Simulation summary

monoclinic YAgSn2S4 (P2/m, No. 10) (-1% [001] uniaxial strain) was studied in HSE06, where its calculated minimum vertical band gap equals 1.302 eV.
monoclinic niobium dioxide (C2/m, No. 12) was studied in MS-PBEl, where its D(E) averaged from about 0.4 eV below to about 0.4 eV above E_F equals 0.410 states/eV per atom.